Computed values

## adsorbate-free Si(100)-p(2×2) with tilted Si–Si dimers, etch step CH2F2(g) → CH2F (on 1 Si) + F (on 1 Si) (CH2F2 breaking its C-F bond), 1.18 nm² supercell
HSE06-D3(BJ)//r2SCAN+rVV10 results
remark: not checked against measurements; its electronic state is in doubt
Ea,rev: 3.04 eV